DFT results

Ga2Ti2O7 [P21/c], (010) surface, 14.7 Å film | HSE06 hybrid DFT | theoretical band gap 4.87 eV